## N dangling bond (backed by three Ga) with added OH near the interface of Si3N4 on the polar faces of GaN, 1.0 Å inside GaN from interface 2, Si₃N₄/GaN on the (0001̄) N face
HISS results
remark: one site in one model; shallow levels aren't counted; a lower structure may be missing; a nearby site is lower; a lower state of another sort isn't counted; its depth differs with its charge
stable charge with the Fermi level at the VBM of GaN: 1 e
stable charge with the Fermi level at the CBM of GaN: 0.00 e